| crystal | symmetry | theory | result |
|---|---|---|---|
| RhPdCuAl | F-43m | PET-OMAD-S (machine-learned potential) | volume 13.0 Å³ per atom |
| Pt2CuAu | I4/mmm | DFT (PBEsol) | lowest optical phonon at the zone centre (negative if imaginary) 96.10 cm⁻¹; resistivity from phonons at 300 K (in the basal plane) 10.81 μΩ cm; resistivity from phonons at 300 K (along c) 9.626 μΩ cm; electron-phonon coupling constant λ 0.326; electrons' mean free path at 300 K 9.861 nm |